Computed values

compound & space group & system & functional & median mean free path of heat-carrying phonons [nm] & median group velocity v$_g$ of the heat carriers [km s⁻¹] & thermal-conductivity-weighted median phonon lifetime [ps] \\
\hline
Cs$_5$Nb$_2$S$_4$Br$_9$ & Immm & at 300 K & r2SCAN+rVV10 & 9.9 & 1.2 & 7.6 \\
BaGa$_2$B$_2$O$_7$ & Cmcm & at 300 K & r2SCAN meta-GGA & 26 & 2.7 & 9.0 \\